First-principles data

Q: What does r2SCAN+rVV10 and r2SCAN give for tetragonal AgIn5Se8 in P-42m?
A: The C11 is 49.2 GPa, the C12 is 34.6 GPa, the C13 is 25.3 GPa, the C33 is 41.2 GPa, the C44 is 19.0 GPa and the C66 is 29.2 GPa.

Q: What does r2SCAN+rVV10 and r2SCAN give for tetragonal CuAlSnSe4 in I-4?
A: The C11 is 60.7 GPa, the C12 is 30.8 GPa, the C13 is 33.8 GPa, the C33 is 65.3 GPa, the C44 is 32.5 GPa and the C66 is 34.1 GPa.

Task: estimate the r2SCAN+U and HSE06 result for monoclinic Ti2O2F3 in Cc.
Answer: C46 -14.5 GPa

Q: What does r2SCAN and HSE06 give for orthorhombic Sr2InTiS5 in Cmc21?
A: The C44 is 29.4 GPa, the C55 is 29.5 GPa and the C66 is 30.6 GPa.

Q: What does r2SCAN+rVV10 and r2SCAN give for orthorhombic In5As3S3 in Pmm2?
A: The C11 is 83.3 GPa, the C12 is 12.3 GPa, the C13 is 26.3 GPa, the C22 is 76.5 GPa, the C23 is 26.2 GPa and the C33 is 46.8 GPa.

Q: What does r2SCAN+U and HSE06 give for orthorhombic Y5Mo2O12 in Pmn21?
A: The C44 is 56.6 GPa, the C55 is 67.3 GPa and the C66 is 80.9 GPa.

Q: What does r2SCAN+rVV10 and r2SCAN give for tetragonal MgAl2Se4 in I-4?
A: The C11 is 58.1 GPa, the C12 is 26.0 GPa, the C13 is 35.1 GPa, the C33 is 56.8 GPa, the C44 is 33.4 GPa and the C66 is 27.1 GPa.

Q: What does r²SCAN give for monoclinic CaGe4O9 in C2?
A: The C11 is 188 GPa, the C12 is 80.4 GPa, the C13 is 99.7 GPa, the C22 is 185 GPa, the C23 is 94.1 GPa and the C33 is 255 GPa.

Q: What does r2SCAN+rVV10 and r2SCAN give for SrAg2TeSe in P3m1?
A: The C11 is 77.4 GPa, the C12 is 39.3 GPa, the C13 is 36.5 GPa, the C33 is 76.3 GPa, the C44 is 5.0 GPa and the C14 is 0.4 GPa.

Q: What does r2SCAN+U and HSE06 give for rhombohedral MnTi(SO4)3 in R3c?
A: The C11 is 77.0 GPa, the C12 is 23.8 GPa, the C13 is 69.0 GPa, the C33 is 148 GPa, the C44 is 57.8 GPa and the C14 is -16.7 GPa.

Q: What does r2SCAN+U and HSE06 give for orthorhombic Cs2CoSiO4 in Cmc21?
A: The C44 is 6.7 GPa, the C55 is 12.2 GPa and the C66 is 12.0 GPa.

Q: What does r2SCAN+rVV10 and r2SCAN give for orthorhombic BaCaMgP2 in Cmc21?
A: The C11 is 108 GPa, the C12 is 40.3 GPa, the C13 is 25.0 GPa, the C22 is 95.3 GPa, the C23 is 29.8 GPa and the C33 is 65.1 GPa.